Relaxed structures from a DFT study of the reaction B-O + CH3OH → B-OCH3 + H-O of one molecule with one B-O bond in borophosphosilicate glass with three B and two P to 14 Si (modelled as Si28B6P4O75)

They can include metastable forms, forms that only their symmetry keeps from distorting, and reference structures, such as a clean host or a free molecule. Many lattices were held, and may come from another functional. Learned potentials proposed many of the starting structures, and made any amorphous part.

A cell of the film with the gas or its products, at a minimum along the reaction's path (6 B, 1 C, 4 H, 76 O, 4 P and 28 Si atoms), relaxed in r2SCAN+rVV10:
119
Lattice="11.586 -0.1033 0.2494 -0.1051 11.793 0.2544 0.2481 0.2535 11.7058" pbc="T T T"
Si 7.334 2.386 0.442
O 8.429 1.178 0.48
O 0.019 9.693 0.46
Si 1.876 7.017 0.736
H 3.356 2.928 0.778
O 2.189 8.633 0.817
O 0.303 6.755 0.906
O 1.927 11.111 0.912
O 5.937 1.773 1.033
O 9.6 8.015 1.055
Si 5.467 10.329 1.191
B 5.996 7.681 1.335
O 7.062 10.649 1.25
O 7.8 3.621 1.353
O 5.225 8.791 1.605
O 0.129 0.958 1.686
O 9.604 5.457 1.795
Si 10.414 6.821 1.791
O 2.763 6.267 1.878
Si 1.471 0.114 1.974
O 2.617 1.164 2.342
O 4.805 11.34 2.277
Si 5.574 0.991 2.402
O 10.059 2.88 2.39
Si 8.979 4.083 2.353
O 6.194 6.81 2.371
Si 10.555 1.438 2.9
O 9.408 0.279 2.958
O 6.885 0.851 3.299
O 4.588 1.87 3.341
O 10.68 7.341 3.337
B 3.236 1.747 3.397
O 1.094 10.842 3.404
Si 2.772 6.27 3.511
O 8.331 4.339 3.805
Si 5.745 7.089 3.921
O 1.443 7.16 3.914
Si 8.172 0.234 4.004
O 2.603 4.815 4.149
O 4.129 6.934 4.055
O 11.332 5.141 4.431
P 11.525 6.584 4.419
O 6.118 8.572 4.398
O 11.039 1.623 4.459
O 2.559 2.253 4.457
B 1.522 10.556 4.666
O 6.562 6.054 4.831
O 7.79 10.53 4.776
Si 7.594 4.854 5.136
O 2.781 10.915 5.058
O 8.564 1.203 5.246
Si 2.869 3.647 5.228
Si 6.565 9.709 5.436
O 0.636 9.924 5.486
Si 10.033 1.66 5.735
O 4.402 3.807 5.701
O 11.161 7.35 5.713
O 5.333 10.741 5.67
O 6.768 3.628 5.776
B 5.543 3.199 6.165
O 8.712 5.321 6.231
Si 0.365 8.586 6.329
Si 3.839 10.761 6.287
O 10.016 3.068 6.483
O 1.864 3.652 6.499
O 10.521 0.536 6.819
O 1.762 7.96 6.804
O 7.041 9.035 6.825
O 3.75 0.207 7.033
O 5.495 2.135 7.01
O 3.638 9.388 7.095
Si 9.453 4.339 7.296
B 2.82 8.416 7.554
O 0.924 1.419 7.735
O 10.954 8.783 7.778
Si 4.402 1.386 7.926
Si 1.751 2.824 7.884
O 10.77 5.033 8
P 11.064 0.776 8.273
O 3.206 2.375 8.398
O 8.382 3.937 8.416
Si 7.322 9.356 8.38
O 8.781 10.055 8.544
O 3.087 7.835 8.741
O 0.922 3.727 8.943
O 1.053 6.168 8.932
Si 10.316 9.72 8.898
O 6.141 10.336 8.894
O 5.817 4.427 8.985
O 11.185 11.102 9.01
O 3.554 5.246 9.053
O 5.144 0.838 9.244
O 10.254 1.603 9.156
P 11.594 4.901 9.336
O 7.349 8.019 9.265
Si 2.58 6.477 9.436
Si 7.334 4.274 9.581
B 4.865 5.264 9.569
O 5.28 6.534 10.043
Si 5.93 11.424 10.072
O 7.72 5.672 10.328
O 10.472 8.932 10.299
Si 6.792 6.995 10.378
O 2.064 10.201 10.354
O 7.419 11.867 10.538
O 7.319 3.071 10.638
O 10.821 4.918 10.565
H 4.189 2.545 10.925
H 2.752 3.616 10.964
O 2.588 6.659 11.043
O 4.62 4.517 11.266
C 3.719 3.392 11.421
O 5.179 10.828 11.387
H 4.268 5.262 11.781
O 6.795 7.734 11.816
Si 10.389 9.465 11.815
P 1.771 10.113 11.773
O 9.581 10.842 11.802
Si 8.257 11.732 11.92

A cell of the film with the gas or its products, at a minimum along the reaction's path (6 B, 1 C, 4 H, 76 O, 4 P and 28 Si atoms), relaxed in r2SCAN+rVV10:
119
Lattice="11.586 -0.1033 0.2494 -0.1051 11.793 0.2544 0.2481 0.2535 11.7058" pbc="T T T"
O 8.515 1.225 0.393
Si 7.4 2.416 0.358
O 0.054 9.672 0.431
Si 1.883 6.963 0.703
H 3.188 3.593 0.813
O 2.221 8.578 0.758
O 6.013 1.785 0.948
O 0.31 6.746 0.926
O 1.953 11.06 0.919
O 9.638 8.046 1.138
Si 5.533 10.395 1.201
O 7.857 3.645 1.279
O 7.117 10.753 1.261
B 6.202 7.798 1.381
O 5.357 8.852 1.635
O 0.127 0.903 1.706
O 9.618 5.474 1.841
Si 10.442 6.83 1.845
O 2.763 6.226 1.853
Si 1.478 0.064 1.976
O 2.618 1.124 2.317
Si 5.6 1.077 2.34
Si 9.005 4.069 2.33
O 4.843 11.405 2.267
O 10.101 2.878 2.361
O 6.31 6.858 2.366
O 9.371 0.309 2.942
Si 10.556 1.429 2.896
O 4.579 2.006 3.187
O 6.866 0.958 3.309
B 3.246 1.768 3.323
O 10.729 7.32 3.397
O 1.114 10.794 3.409
Si 2.798 6.215 3.48
O 8.303 4.247 3.77
O 1.492 7.108 3.943
Si 5.775 7.073 3.901
Si 8.134 0.267 3.987
O 4.167 6.876 3.99
O 2.63 4.761 4.125
O 2.597 2.199 4.434
O 11.374 5.087 4.422
O 6.092 8.55 4.428
O 11.014 1.618 4.464
P 11.578 6.529 4.451
B 1.471 10.497 4.689
O 7.721 10.553 4.713
O 6.574 6.016 4.796
Si 7.598 4.814 5.097
Si 2.881 3.595 5.21
O 2.71 10.834 5.151
O 8.546 1.178 5.265
Si 6.528 9.727 5.42
O 0.533 9.865 5.453
O 5.287 10.749 5.648
Si 10.014 1.641 5.745
O 4.403 3.776 5.713
O 6.775 3.617 5.799
O 11.234 7.244 5.778
O 8.753 5.316 6.133
B 5.549 3.188 6.186
Si 3.821 10.74 6.329
Si 0.349 8.557 6.368
O 9.982 3.035 6.519
O 1.853 3.572 6.467
O 10.516 0.508 6.815
O 7.023 9.079 6.815
O 1.771 8.051 6.89
O 3.747 0.204 7.058
O 5.496 2.14 7.055
Si 9.466 4.376 7.247
O 3.714 9.382 7.183
B 2.888 8.397 7.603
O 0.912 1.356 7.769
O 10.888 8.72 7.785
Si 1.721 2.776 7.87
O 10.806 5.056 7.913
Si 4.393 1.38 7.953
P 11.04 0.719 8.28
O 3.187 2.372 8.411
O 8.388 4.119 8.398
Si 7.228 9.349 8.389
O 8.721 9.938 8.636
O 3.227 7.689 8.704
O 1.105 6.139 8.839
O 0.874 3.7 8.896
O 5.823 4.514 8.912
Si 10.273 9.645 8.929
O 6.111 10.415 8.866
O 3.508 5.091 9.025
O 11.139 11.036 8.999
O 10.226 1.538 9.165
O 7.048 7.998 9.243
O 5.127 0.876 9.291
P 11.604 4.918 9.261
Si 2.625 6.38 9.411
Si 7.324 4.372 9.563
B 4.626 4.515 9.59
Si 5.941 11.465 10.081
O 10.467 8.868 10.332
O 2.105 10.194 10.331
O 7.623 5.745 10.387
O 10.817 4.984 10.479
O 7.444 11.886 10.518
O 7.384 3.125 10.562
Si 6.783 7.111 10.557
O 5.187 6.785 10.687
O 4.6 3.942 10.827
H 2.511 3.789 10.992
O 2.53 6.572 11.006
H 4.928 6.177 11.395
O 5.224 10.84 11.399
H 3.47 2.374 11.511
C 3.429 3.467 11.493
P 1.807 10.079 11.749
Si 10.406 9.449 11.835
O 9.611 10.836 11.778
O 7.149 7.935 11.912
Si 8.313 11.769 11.883

A cell of the film after the reaction (6 B, 1 C, 4 H, 76 O, 4 P and 28 Si atoms), relaxed in r2SCAN+rVV10:
119
Lattice="11.586 -0.1033 0.2494 -0.1051 11.793 0.2544 0.2481 0.2535 11.7058" pbc="T T T"
O 8.45 1.175 0.433
Si 7.336 2.368 0.392
O 0.049 9.641 0.433
Si 1.88 6.932 0.733
O 2.205 8.551 0.826
H 3.24 3.649 0.883
O 0.301 6.7 0.918
O 1.942 11.037 0.931
O 5.955 1.742 1.001
O 9.628 7.998 1.102
Si 5.508 10.31 1.216
O 7.815 3.601 1.298
O 7.094 10.664 1.271
B 6.137 7.697 1.39
O 5.308 8.77 1.643
O 0.13 0.888 1.722
O 9.597 5.43 1.822
Si 10.425 6.784 1.822
O 2.737 6.191 1.889
Si 1.474 0.04 1.992
Si 8.976 4.034 2.329
O 4.825 11.324 2.285
Si 5.582 0.991 2.382
O 2.619 1.09 2.352
O 10.068 2.838 2.361
O 6.27 6.787 2.4
Si 10.547 1.401 2.907
O 9.388 0.254 2.953
O 6.875 0.86 3.309
O 4.584 1.884 3.294
B 3.239 1.707 3.382
O 10.7 7.285 3.375
O 1.107 10.765 3.422
Si 2.773 6.194 3.51
O 8.299 4.235 3.779
Si 5.747 7.016 3.932
Si 8.148 0.19 3.993
O 4.133 6.866 4.033
O 1.456 7.082 3.96
O 2.618 4.739 4.154
O 11.338 5.062 4.434
P 11.538 6.504 4.446
O 10.994 1.607 4.474
O 2.571 2.177 4.468
O 6.099 8.483 4.469
B 1.515 10.455 4.683
O 7.746 10.471 4.712
O 6.526 5.945 4.83
Si 7.579 4.763 5.113
O 2.776 10.775 5.099
Si 2.882 3.575 5.232
O 8.543 1.093 5.281
Si 6.568 9.654 5.451
O 0.606 9.83 5.485
O 4.413 3.733 5.715
O 5.33 10.671 5.718
Si 9.998 1.595 5.759
O 6.78 3.536 5.793
O 11.174 7.244 5.758
B 5.549 3.115 6.174
O 8.715 5.267 6.17
Si 3.834 10.669 6.328
Si 0.353 8.508 6.357
O 9.924 2.983 6.54
O 1.878 3.591 6.505
O 10.544 0.474 6.821
O 7.103 9.019 6.839
O 1.758 7.917 6.86
O 5.485 2.048 7.019
O 3.721 0.127 7.057
O 3.669 9.304 7.172
Si 9.41 4.315 7.286
B 2.85 8.31 7.576
O 0.944 1.358 7.733
O 10.934 8.706 7.799
Si 4.391 1.303 7.939
Si 1.751 2.768 7.891
O 10.76 4.977 7.957
P 11.089 0.706 8.274
O 3.213 2.321 8.417
O 8.324 4.061 8.43
Si 7.388 9.343 8.392
O 8.821 10.088 8.546
O 3.176 7.624 8.706
O 0.882 3.66 8.928
O 5.742 4.41 8.905
O 1.03 6.101 8.902
Si 10.335 9.677 8.914
O 6.156 10.252 8.929
O 11.246 11.033 9.003
O 3.439 5.032 9.063
O 5.141 0.756 9.25
O 10.271 1.513 9.166
P 11.558 4.841 9.303
O 7.489 8.008 9.284
Si 2.556 6.317 9.443
Si 7.232 4.293 9.58
B 4.562 4.442 9.618
H 4.745 7.671 9.724
Si 5.945 11.366 10.091
O 5.223 7.031 10.277
O 10.457 8.889 10.316
O 7.483 5.667 10.408
O 2.139 10.119 10.367
O 10.772 4.874 10.523
Si 6.827 7.131 10.472
O 7.435 11.817 10.535
O 7.318 3.052 10.587
O 4.556 3.855 10.837
O 2.544 6.59 11.021
H 2.475 3.833 11.12
O 5.208 10.767 11.409
H 3.384 2.39 11.646
C 3.403 3.481 11.583
Si 10.4 9.428 11.833
P 1.808 10.039 11.781
O 9.608 10.817 11.816
O 7.07 7.822 11.922
Si 8.285 11.716 11.915

A cell of the film with the gas or its products, at a minimum along the reaction's path (6 B, 1 C, 4 H, 76 O, 4 P and 28 Si atoms), relaxed in r2SCAN+rVV10:
119
Lattice="11.586 -0.1033 0.2494 -0.1051 11.793 0.2544 0.2481 0.2535 11.7058" pbc="T T T"
H 3.287 2.376 0.33
Si 7.409 2.41 0.306
O 8.492 1.194 0.352
O 0.023 9.692 0.396
H 3.166 4.146 0.56
Si 1.868 6.996 0.669
O 2.192 8.614 0.744
O 5.993 1.788 0.859
O 0.292 6.761 0.878
O 1.938 11.086 0.855
O 9.601 8.033 1.063
Si 5.476 10.383 1.129
O 7.856 3.627 1.243
O 7.071 10.704 1.181
B 5.978 7.722 1.264
O 5.233 8.849 1.549
O 0.115 0.908 1.614
O 9.607 5.47 1.795
O 2.734 6.263 1.832
Si 10.42 6.833 1.788
Si 1.462 0.075 1.918
O 4.819 11.417 2.197
O 2.591 1.143 2.281
Si 5.588 1.083 2.263
O 10.092 2.874 2.327
Si 8.998 4.068 2.295
O 6.174 6.843 2.291
Si 10.551 1.413 2.823
O 9.366 0.292 2.867
O 4.573 2.018 3.109
O 6.868 0.97 3.21
B 3.243 1.78 3.278
O 10.7 7.343 3.336
O 1.091 10.802 3.345
Si 2.765 6.238 3.457
O 8.293 4.253 3.731
Si 5.737 7.086 3.848
Si 8.126 0.282 3.91
O 1.458 7.133 3.917
O 4.13 6.885 4.002
O 2.579 4.775 4.078
O 6.076 8.572 4.342
O 11.041 1.562 4.384
O 2.618 2.212 4.401
O 11.336 5.113 4.37
P 11.54 6.556 4.402
B 1.44 10.521 4.633
O 6.588 6.052 4.727
O 7.698 10.581 4.661
Si 7.587 4.834 5.053
O 2.669 10.884 5.101
O 8.55 1.222 5.163
Si 2.861 3.621 5.168
Si 6.498 9.747 5.347
O 0.503 9.885 5.392
O 5.253 10.77 5.558
Si 10.03 1.639 5.654
O 4.379 3.847 5.666
O 11.182 7.272 5.722
O 6.746 3.648 5.751
B 5.514 3.223 6.122
O 8.747 5.313 6.096
Si 0.289 8.588 6.316
Si 3.797 10.736 6.259
O 10.063 3.054 6.386
O 1.828 3.567 6.418
O 6.98 9.11 6.749
O 10.47 0.506 6.751
O 5.437 2.126 6.927
O 1.689 8.082 6.89
O 3.693 9.342 7.048
O 3.743 0.151 7.053
Si 9.515 4.356 7.159
B 2.847 8.407 7.543
O 0.869 1.347 7.707
O 10.79 8.765 7.694
Si 1.694 2.762 7.816
O 10.83 5.058 7.85
Si 4.372 1.384 7.877
P 10.989 0.728 8.217
O 8.468 3.978 8.305
Si 7.134 9.322 8.338
O 3.154 2.343 8.354
O 3.21 7.727 8.651
O 8.63 9.876 8.66
O 5.903 4.462 8.83
O 1.127 6.122 8.794
O 6.049 10.435 8.803
O 0.869 3.686 8.856
Si 10.203 9.643 8.885
O 3.566 5.139 9.028
O 11.049 11.048 8.956
O 10.184 1.571 9.087
O 6.862 7.955 9.128
O 5.147 0.955 9.236
P 11.615 4.917 9.209
Si 7.416 4.345 9.446
Si 2.637 6.407 9.374
B 4.853 5.021 9.618
Si 5.913 11.489 10.016
O 7.763 5.76 10.183
O 10.481 8.863 10.273
O 2.069 10.19 10.287
H 4.969 2.943 10.387
O 10.818 4.987 10.421
O 5.207 6.195 10.363
Si 6.647 6.928 10.363
O 7.402 3.138 10.513
O 7.417 11.892 10.459
O 4.665 3.79 10.764
H 2.582 3.614 10.878
O 2.518 6.656 10.959
O 5.173 10.885 11.33
C 3.454 3.593 11.535
O 6.767 7.779 11.737
P 1.778 10.094 11.707
O 9.573 10.814 11.708
Si 10.391 9.441 11.774
Si 8.276 11.743 11.827

A cell of the film with the gas or its products, at a minimum along the reaction's path (6 B, 1 C, 4 H, 76 O, 4 P and 28 Si atoms), relaxed in r2SCAN+rVV10:
119
Lattice="11.586 -0.1033 0.2494 -0.1051 11.793 0.2544 0.2481 0.2535 11.7058" pbc="T T T"
O 8.423 1.115 0.433
Si 7.341 2.337 0.39
O -0.049 9.692 0.366
Si 1.838 7.061 0.714
O 1.844 11.149 0.743
H 3.369 3.135 0.88
O 0.275 6.735 0.898
O 2.111 8.684 0.869
O 5.939 1.712 0.953
O 9.565 7.972 1.007
Si 5.414 10.285 1.155
O 7.007 10.614 1.206
O 7.789 3.562 1.32
B 6.006 7.663 1.32
O 0.071 0.94 1.621
O 5.188 8.746 1.573
Si 1.434 0.113 1.843
O 9.583 5.416 1.755
O 2.727 6.291 1.83
Si 10.381 6.79 1.758
O 2.592 1.158 2.177
O 4.759 11.309 2.232
Si 5.538 0.963 2.331
Si 8.95 4.051 2.324
O 10.033 2.855 2.401
O 6.194 6.79 2.355
O 9.356 0.25 2.915
Si 10.517 1.394 2.866
B 3.181 1.743 3.245
O 4.536 1.857 3.237
O 6.827 0.826 3.266
O 10.622 7.314 3.307
O 1.107 10.821 3.266
Si 2.73 6.266 3.455
O 8.277 4.327 3.759
Si 5.705 7.068 3.889
O 1.4 7.153 3.875
Si 8.124 0.217 3.964
O 4.09 6.917 4.017
O 2.546 4.816 4.103
O 2.463 2.243 4.283
O 11.018 1.53 4.426
O 11.285 5.144 4.449
P 11.485 6.586 4.394
O 6.079 8.553 4.366
B 1.495 10.565 4.545
O 6.5 6.026 4.817
O 7.755 10.515 4.755
O 2.746 10.928 4.963
Si 2.793 3.591 5.114
Si 7.543 4.831 5.09
O 8.525 1.201 5.196
Si 6.523 9.694 5.399
O 0.584 9.96 5.36
O 4.345 3.683 5.553
O 5.298 10.742 5.603
Si 10.004 1.625 5.691
O 6.715 3.593 5.72
O 11.131 7.383 5.672
B 5.485 3.194 6.106
O 8.665 5.292 6.179
Si 3.798 10.818 6.195
Si 0.326 8.649 6.253
O 10.036 3.058 6.394
O 1.834 3.56 6.419
O 10.436 0.517 6.815
O 1.724 8.058 6.761
O 6.971 9.014 6.793
O 3.744 0.343 6.853
O 3.569 9.517 7.099
O 5.445 2.314 7.169
Si 9.52 4.357 7.193
B 2.819 8.459 7.481
O 0.841 1.399 7.729
O 10.896 8.854 7.682
Si 1.674 2.801 7.839
O 10.851 5.107 7.8
Si 4.318 1.404 7.916
P 10.976 0.764 8.27
H 5.774 3.624 8.344
O 3.113 2.361 8.412
O 8.609 3.957 8.44
Si 7.234 9.304 8.358
O 8.694 9.998 8.543
O 3.209 7.745 8.556
O 6.057 4.431 8.81
O 1.092 6.212 8.782
O 0.863 3.766 8.85
Si 10.243 9.699 8.86
O 6.063 10.3 8.862
O 11.087 11.095 9.022
O 10.173 1.599 9.147
O 5.038 0.774 9.2
P 11.597 4.987 9.183
O 7.216 7.957 9.223
O 3.495 5.205 9.303
Si 2.575 6.526 9.388
Si 7.512 4.278 9.559
Si 5.847 11.379 10.042
B 4.593 5.266 10.17
O 5.252 6.484 10.233
O 10.431 8.859 10.227
O 7.745 5.678 10.334
O 2.032 10.06 10.284
O 10.779 5.066 10.379
Si 6.771 6.966 10.418
O 7.325 11.858 10.503
O 7.414 3.05 10.58
O 2.483 6.892 10.946
H 2.781 3.664 11.035
H 4.074 2.438 11.153
O 4.723 4.413 11.221
O 5.107 10.777 11.356
C 3.739 3.419 11.503
Si 10.333 9.406 11.74
P 1.712 10.086 11.702
O 9.49 10.762 11.696
O 6.876 7.762 11.825
Si 8.196 11.685 11.863

A cell of the film after the reaction (6 B, 1 C, 4 H, 76 O, 4 P and 28 Si atoms), relaxed in r2SCAN+rVV10:
119
Lattice="11.586 -0.1033 0.2494 -0.1051 11.793 0.2544 0.2481 0.2535 11.7058" pbc="T T T"
O 8.426 1.118 0.429
Si 7.345 2.341 0.389
O -0.047 9.7 0.361
Si 1.839 7.067 0.715
O 1.847 11.153 0.744
H 3.289 3.169 0.88
O 0.276 6.738 0.897
O 2.11 8.689 0.874
O 5.943 1.716 0.952
O 9.569 7.978 1.01
Si 5.419 10.29 1.153
O 7.012 10.617 1.201
O 7.794 3.565 1.319
B 6.011 7.667 1.318
O 0.078 0.946 1.623
O 5.192 8.75 1.569
Si 1.437 0.114 1.846
O 9.585 5.42 1.755
O 2.729 6.293 1.828
Si 10.383 6.793 1.759
O 2.6 1.151 2.184
O 4.766 11.312 2.232
Si 5.544 0.967 2.331
Si 8.953 4.055 2.324
O 10.037 2.858 2.404
O 6.198 6.794 2.353
O 9.363 0.252 2.915
Si 10.523 1.398 2.868
B 3.187 1.741 3.249
O 4.542 1.86 3.24
O 6.835 0.831 3.263
O 10.627 7.316 3.308
O 1.105 10.819 3.266
Si 2.732 6.265 3.453
O 8.279 4.33 3.759
Si 5.708 7.071 3.888
O 1.404 7.152 3.876
Si 8.129 0.221 3.962
O 4.093 6.914 4.015
O 2.546 4.813 4.097
O 2.468 2.24 4.286
O 11.024 1.532 4.428
O 11.288 5.142 4.445
P 11.488 6.584 4.394
O 6.077 8.557 4.363
B 1.492 10.562 4.546
O 6.504 6.032 4.816
O 7.757 10.519 4.753
O 2.743 10.925 4.965
Si 2.79 3.593 5.114
Si 7.543 4.833 5.089
O 8.53 1.205 5.194
Si 6.522 9.699 5.395
O 0.581 9.956 5.359
O 4.34 3.692 5.56
O 5.298 10.749 5.599
Si 10.009 1.628 5.692
O 6.711 3.594 5.713
O 11.134 7.376 5.674
B 5.482 3.195 6.103
O 8.664 5.29 6.181
Si 3.799 10.815 6.194
Si 0.322 8.648 6.255
O 10.043 3.059 6.395
O 1.825 3.559 6.414
O 10.436 0.517 6.815
O 1.718 8.062 6.773
O 6.968 9.02 6.79
O 3.74 0.334 6.86
O 3.58 9.505 7.089
O 5.445 2.306 7.158
Si 9.524 4.359 7.193
B 2.824 8.454 7.48
O 0.839 1.396 7.733
O 10.881 8.852 7.675
Si 1.67 2.801 7.835
O 10.854 5.114 7.799
Si 4.317 1.405 7.912
P 10.974 0.759 8.272
H 5.784 3.621 8.34
O 3.112 2.365 8.402
O 8.62 3.954 8.443
Si 7.222 9.303 8.357
O 3.221 7.736 8.55
O 8.685 9.986 8.555
O 0.861 3.766 8.847
O 6.066 4.431 8.8
O 1.096 6.213 8.783
Si 10.237 9.693 8.861
O 6.058 10.31 8.858
O 11.084 11.088 9.018
O 5.036 0.784 9.202
O 10.171 1.591 9.152
P 11.599 4.99 9.182
O 7.18 7.952 9.216
O 3.491 5.201 9.319
Si 2.578 6.528 9.39
Si 7.517 4.28 9.555
Si 5.846 11.387 10.04
B 4.58 5.253 10.194
O 10.435 8.854 10.227
O 7.749 5.683 10.326
O 5.247 6.464 10.27
O 2.041 10.062 10.286
O 10.781 5.068 10.379
Si 6.764 6.961 10.421
O 7.325 11.865 10.498
O 7.416 3.056 10.58
O 2.483 6.905 10.945
H 2.78 3.619 10.983
H 4.067 2.404 11.224
O 4.713 4.378 11.226
O 5.109 10.783 11.355
C 3.713 3.398 11.509
Si 10.335 9.408 11.737
P 1.715 10.091 11.702
O 9.491 10.764 11.685
O 6.882 7.766 11.824
Si 8.199 11.689 11.856

A cell of the film with the gas or its products, at a minimum along the reaction's path (6 B, 1 C, 4 H, 76 O, 4 P and 28 Si atoms), relaxed in r2SCAN+rVV10:
119
Lattice="11.6022 -0.2262 0.2442 -0.2275 11.764 -0.137 0.246 -0.1383 11.7051" pbc="T T T"
Si 5.889 8.45 0.085
O 3.029 1.702 0.16
H 2.97 2.734 0.312
O 4.839 9.603 0.415
H 1.705 0.171 0.531
O 9.767 3.66 0.627
O 5.312 7.003 0.562
O 2.576 3.971 0.744
O 8.175 10.807 0.689
Si 9.258 0.407 0.875
Si 10.267 5.17 0.918
O 7.257 8.655 0.934
C 1.989 1.121 0.972
H 1.146 1.81 0.951
O 2.186 7.72 1.142
P 1.738 9.117 1.181
O 4.693 0.392 1.289
O 0.175 5.459 1.265
B 7.885 9.741 1.48
Si 4.303 10.62 1.524
O 2.729 10.156 1.775
H 2.342 0.977 1.995
O 6.986 5.602 2.038
O 9.345 5.917 1.996
Si 5.491 6.219 1.964
O 0.431 9.311 2.024
P 3.033 4.402 2.069
O 4.478 4.949 2.063
B 0.887 6.036 2.28
O 9.514 0.878 2.432
B 8.118 6.247 2.463
O 2.116 5.488 2.682
O 8.234 9.761 2.795
O 5.108 10.336 2.893
O 3.09 3.254 3.127
O 0.349 6.933 3.156
O 5.159 7.17 3.218
O 8.011 7.223 3.396
Si 0.094 8.502 3.422
P 9.076 0.923 3.939
O 7.526 1.167 3.895
Si 8.604 8.644 3.901
O 10.186 8.54 4.049
O 5.226 2.245 4.324
O 9.582 2.325 4.457
Si 4.736 10.359 4.462
Si 3.748 2.822 4.58
O 1.031 9.099 4.552
O 3.159 10.621 4.607
O 9.535 -0.183 4.769
Si 5.055 7.353 4.82
Si 6.326 1.276 5.011
O 0.319 1.972 5.144
O 5.074 8.937 5.138
O 2.87 1.648 5.229
O 5.552 11.553 5.164
O 3.669 6.691 5.308
O 1.423 5.165 5.381
O 7.923 8.837 5.354
O 3.787 4.112 5.547
Si 1.905 10.074 5.466
O 6.324 6.722 5.627
Si 10.6 2.606 5.711
O 10.788 4.213 5.662
B 0.118 5.384 5.675
O 1.125 11.417 5.942
Si 1.495 1.26 5.994
Si 2.918 5.424 5.953
Si 7.526 7.591 6.312
O 6.783 1.916 6.423
O 11.366 6.365 6.487
O 8.881 6.66 6.527
O 2.439 9.108 6.641
O 10.059 2.259 7.182
P 10.209 7.102 7.252
O 10.455 8.533 7.342
O 1.436 1.937 7.457
O 2.793 5.621 7.534
O 7.044 8.052 7.766
Si 6.731 1.526 8.006
Si 3.115 9.228 8.091
O 4.511 8.448 8.231
O 5.702 0.317 8.251
O 3.257 10.805 8.346
O 8.177 1.009 8.462
Si 9.644 1.628 8.606
O 10.119 6.371 8.648
Si 5.856 7.769 8.812
O 3.562 1.623 8.922
Si 2.063 2.194 8.929
O 6.329 2.787 8.936
Si 2.299 5.337 9.05
Si 4.353 0.223 9.131
O 10.566 0.405 9.087
O 5.645 6.183 9.082
O 2.105 3.757 9.246
O 2.076 8.618 9.164
O 0.881 6.019 9.338
O 0.421 10.683 9.556
O 9.706 2.769 9.775
B 4.768 5.516 9.902
O 1.12 1.483 10.034
O 3.456 5.929 9.995
Si 11.093 6.476 9.965
Si 0.929 9.268 10.071
O 6.361 8.382 10.211
Si 11.587 0.109 10.291
O 11.317 8.001 10.445
Si 6.149 3.163 10.521
O 5.137 4.413 10.584
O 4.585 -0.066 10.68
O 7.599 3.653 11.094
Si 8.996 2.872 11.242
O 10.369 5.748 11.185
O 5.586 1.989 11.437
O 1.591 9.6 11.526
B 4.693 0.91 11.732
O 10.903 0.07 11.776
O 8.662 1.388 11.802

A cell of the film after the reaction (6 B, 1 C, 4 H, 76 O, 4 P and 28 Si atoms), relaxed in r2SCAN+rVV10:
119
Lattice="11.6022 -0.2262 0.2442 -0.2275 11.764 -0.137 0.246 -0.1383 11.7051" pbc="T T T"
O 1.569 9.533 -0.047
O 8.269 1.627 0.211
O 5.118 9.735 0.268
B 3.118 0.414 0.395
O 9.887 3.623 0.532
O 1.864 0.867 0.563
O 2.918 3.62 0.618
O 5.363 7.099 0.565
O 8.096 10.88 0.764
Si 10.458 5.098 0.851
O 1.631 7.227 0.939
O 7.442 8.618 0.875
Si 9.143 0.505 0.961
O 0.323 5.228 1.224
P 1.755 8.7 1.215
O 3.58 11.644 1.337
B 8.02 9.715 1.463
Si 4.29 10.235 1.54
O 7.168 5.608 1.827
O 3.135 9.054 1.786
C 1.264 0.993 1.858
H 0.752 1.957 1.889
P 3.256 4.263 1.89
O 4.726 4.819 1.863
O 9.529 5.89 1.905
Si 5.647 6.155 1.859
H 0.538 0.189 2
B 1.162 6.092 1.956
O 0.686 9.181 2.213
B 8.291 6.201 2.336
O 2.4 5.439 2.387
O 9.426 0.943 2.515
H 2.019 0.946 2.645
O 8.525 9.646 2.721
O 5.242 10.25 2.836
O 3.256 3.242 3.082
O 0.561 6.75 3.091
O 5.33 7.025 3.171
O 8.149 7.113 3.333
Si 0.258 8.246 3.546
Si 8.776 8.511 3.846
P 9.033 0.877 4.027
O 7.472 1.004 4.008
O 10.343 8.344 4.098
O 3.137 10.439 4.322
O 5.233 2.178 4.401
Si 4.737 10.237 4.385
O 9.46 2.284 4.597
Si 3.751 2.778 4.563
O 9.58 -0.236 4.789
Si 5.128 7.239 4.752
O 1.161 8.772 4.752
Si 6.259 1.15 5.096
O 2.832 1.595 5.146
O 0.274 1.919 5.083
O 3.699 6.593 5.116
O 5.098 8.827 5.059
O 1.373 5.091 5.239
O 8.018 8.762 5.249
O 5.415 11.442 5.2
Si 1.984 9.994 5.379
O 3.726 4.039 5.574
B 0.091 5.299 5.646
O 6.382 6.675 5.633
O 1.094 11.309 5.668
Si 10.559 2.492 5.797
Si 2.865 5.401 5.8
Si 1.456 1.151 5.873
O 10.762 4.094 5.867
Si 7.557 7.609 6.289
O 11.341 6.33 6.357
O 6.699 1.735 6.518
O 8.878 6.684 6.678
O 2.739 9.405 6.673
O 10.063 1.989 7.236
P 10.293 7.101 7.244
O 2.691 5.791 7.34
O 10.567 8.528 7.296
O 1.376 1.649 7.396
O 6.983 8.272 7.624
Si 6.737 1.603 8.132
Si 3.235 9.793 8.147
O 3.032 11.38 8.326
O 4.787 9.458 8.435
O 8.096 0.84 8.527
O 10.364 6.38 8.645
Si 9.598 1.391 8.659
O 6.718 3.093 8.747
O 1.468 3.917 8.692
O 4.868 6.93 8.685
Si 5.813 8.244 8.719
O 5.546 0.734 8.756
Si 1.753 2.342 8.8
Si 2.252 5.316 8.809
O 3.325 2.125 9.087
O 10.486 0.164 9.211
O 2.283 8.985 9.181
Si 4.062 0.715 9.356
B 4.809 5.795 9.443
O 1.209 6.348 9.443
O 3.602 5.2 9.688
O 9.684 2.574 9.775
O 5.953 5.273 9.939
O 0.601 10.871 9.942
O 0.854 1.734 9.983
Si 11.306 6.589 9.975
O 6.572 8.299 10.142
Si 6.396 3.741 10.209
Si 1.089 9.389 10.164
Si 11.54 0.203 10.445
O 11.449 8.146 10.409
O 3.973 0.228 10.884
O 5.334 2.822 10.971
O 7.782 3.859 11.039
Si 9.03 2.875 11.231
O 10.62 5.776 11.155
H 4.493 3.131 11.402
Si 6.324 8.316 11.718
O 10.801 0.221 11.89
